Task: estimate the r²SCAN + SOC result for monoclinic AlPSe (space group C2/m, monoclinic).
Answer: valence spin splitting 0.00 meV, valence spin splitting coefficient α 0.00 eV Å, conduction spin splitting 0.00 meV and conduction spin splitting coefficient α 0.00 eV Å

Q: What does r²SCAN + SOC give for triclinic C10H12N2O3S (space group P-1, triclinic)?
A: The valence spin splitting is 0.00 meV, the valence spin splitting coefficient α is 0.00 eV Å, the conduction spin splitting is 0.00 meV and the conduction spin splitting coefficient α is 0.00 eV Å.

Task: estimate the r²SCAN + SOC result for LiPSeS2 (space group C2/m).
Answer: valence spin splitting 0.00 meV, valence spin splitting coefficient α 0.00 eV Å, conduction spin splitting 0.00 meV and conduction spin splitting coefficient α 0.00 eV Å

Task: estimate the r²SCAN + SOC result for trigonal KCdScBr6 (space group P-31c, trigonal).
Answer: valence spin splitting 0.00 meV, valence spin splitting coefficient α 0.00 eV Å, conduction spin splitting 0.00 meV and conduction spin splitting coefficient α 0.00 eV Å